DFT results

Task: estimate the HSEsol result for the (111) facet of elemental silicon (9.5 Å slab, dangling bonds saturated with H).
Answer: ionization potential 5.2 eV